Calculated properties

the reaction cyclo[CCCHCHCCHCHCH]* → CCHCHCHCCHCHC* on Rh(111) was studied in RPBE//rev-vdW-DF2 (remark: not checked against measurements), where its reaction energy (each species adsorbed separately) equals -0.53 eV.